Q: What does HISS give for a Si dangling bond (backed by three Si) with added SH near the Si₂N₂O/Si(001) interface (depth in Si = 1.0 Å, relative to interface 2) (remark: one site in one model; shallow levels aren't counted; a lower structure may be missing; its depth differs with its charge)?
A: The Fermi-level-independent charge state within the band gap of Si is 0.00 e.

Q: What does TASK give for an O vacancy near the interface of nitrided SiO2 on Si(110) (3.4 Å into the amorphous SiO2 from interface 1, at a site bonded to 2 Si) (remark: one site in one model; shallow levels aren't counted)?
A: The Fermi-level-independent charge state within the band gap of Si is 0.00 e.

Task: estimate the HSE06 result for a regular Si atom (as a self-trapping site) near the interface of HfO2/nitrided SiO2 on Si(001) (in amorphous SiO₂, 2.3 Å from interface 1 (SiO₂ on the top Si(001) surface), site bonded to 4 O) (remark: one site in one model; shallow levels aren't counted).
Answer: Fermi-level-independent charge state within the band gap of Si 0.00 e

Q: What does TASK give for an O vacancy near the interface of HfO2 on Si(001) (1.1 Å into the amorphous HfO2 from interface 1, the upper (001) face of Si against HfO2) (remark: one site in one model; shallow levels aren't counted)?
A: The Fermi-level-independent charge state within the band gap of Si is 0.00 e.

Task: estimate the r2SCAN result for P_Si near the Si₃N₄/Si(001) interface (depth in Si = 1.2 Å, relative to interface 1) (remark: one site in one model; shallow levels aren't counted).
Answer: Fermi-level-independent charge state within the band gap of Si 1 e

Q: What does TASK give for Zr on Si's site near the interface of Hf0.5Zr0.5O2/SiO2 on Si(001) (lower Si(001) face, interface 4 with a-SiO₂, site 2.5 Å into the SiO₂, bonded to 4 O) (remark: one site in one model; shallow levels aren't counted)?
A: The Fermi-level-independent charge state within the band gap of Si is 0.00 e.

Q: What does HSE06 give for a Si dangling bond (backed by two N and one O) with Al in place of the Si near the interface of Si4O5N2 on Si(001) (1.9 Å into the amorphous Si4O5N2 from interface 1) (remark: one site in one model; shallow levels aren't counted)?
A: The Fermi-level-independent charge state within the band gap of Si is 0.00 e.

Task: estimate the r2SCAN result for interstitial O near the interface of ZrO2/SiO2 on Si(001) (2.3 Å into the amorphous SiO2 from interface 3, the second interface of SiO2 with ZrO2, bonded to 1 O + 1 Si at charge 0) (remark: one site in one model; shallow levels aren't counted).
Answer: Fermi-level-independent charge state within the band gap of Si 0.00 e